Formula  Symmetry  System  Theory  Remark  Result
4H-SiC  -  Ti_Si-F_i associate  HSE  shallow levels aren't counted  highest stable charge 1 e; lowest stable charge -1 e
cubic Bi4Ge3O12  I-43d, #220  Cl_O  r²SCAN with HSE06 band edges  further charges may be stable  transition level above valence band (+1/-1) 2.85 eV; transition level below conduction band (+1/-1) 2.11 eV
orthorhombic ZrVAl  Imma, #74  (011) face, outermost layer half a plane of Zr, subsurface Al and, on the other side, outermost layer half a plane of Zr, subsurface V2Al  r²SCAN  -  mean surface energy 2.04 J/m²; mean tensile surface stress averaged over directions 1.4 N/m
monoclinic SrCa4P8  C2/m, #12  H_i, at the defect's most favorable μ limit  r²SCAN with HSE06 band edges  further charges may be stable  formation energy with Fermi level at valence band top (charge +1) 0.19 eV; formation energy with Fermi level at valence band top (charge -1) 2.91 eV
cubic Sr(NO3)2  Pa-3, #205  Li_Sr, atomic chemical potentials pinned by the products of host decomposition  r²SCAN with HSE06 band edges  further charges may be stable  formation energy with Fermi level at valence band top (charge 0) 2.96 eV; formation energy with Fermi level at valence band top (charge -1) 5.39 eV
CaAl2Si2-type BaCd2As2  -  (10-12) face, outermost layer As, subsurface Cd, from the bulk band edges  HSE  -  ionization energy 4.35 eV
CdZnTe2  P-4m2  F on Te's site  r²SCAN+rVV10 with HSE06 band edges  -  transition level above valence band (+1/-1) 1.02 eV; transition level below conduction band (+1/-1) 0.80 eV
hexagonal RuNb3S6  P6322, #182  (10-11) face, outermost layer S, subsurface Nb, S, S, Nb, S and Ru  r²SCAN  -  work function 4.62 eV
orthorhombic CrWN2  Amm2, #38  (011) face, outermost layer 2 N, subsurface W  r²SCAN  -  work function 5.22 eV
Sr3GeN3  R-3  (01-12) surface, ending in Sr over N, from the bulk band edges  HSE  -  electron affinity 2.39 eV
tetragonal PrOBr  P4/nmm, #129  Zr_Pr  r²SCAN+rVV10 with HSE06 band edges  -  emission width at 300 K (hole capture at charge 0) 0.51 eV
tetragonal Ba4Bi2O  I4mm, #107  N_O  HSE  -  transition level above valence band (0/-1) 0.00 eV; transition level below conduction band (0/-1) 1.07 eV
MgO  -  N_O-N_O associate  HSE  N_O–N_O(+4) may not be converged  binding energy (positive if they attract) (N_O(+1) + N_O(+3) → N_O–N_O(+4)) 3.78 eV
MgCdSe2  R3m  Mg on Cd's site, in the growth that favours it most  r²SCAN+rVV10 with HSE06 band edges  -  formation energy with Fermi level in mid gap 0.01 eV
GaN  -  Sc_Ga-Zn_Ga associate  HSE  -  binding energy (positive if they attract) (Sc_Ga(0) + Zn_Ga(0) → Sc_Ga–Zn_Ga(0)) 0.03 eV; binding energy (positive if they attract) (Sc_Ga(0) + Zn_Ga(-1) → Sc_Ga–Zn_Ga(-1)) 0.03 eV
rhombohedral BaSnF6  R-3, #148  V_F, at the defect's most favorable μ limit  r²SCAN with HSE06 band edges  -  formation energy with Fermi level at valence band top (charge +1) -3.84 eV; formation energy with Fermi level at valence band top (charge 0) 1.46 eV; formation energy with Fermi level at valence band top (charge -1) 7.17 eV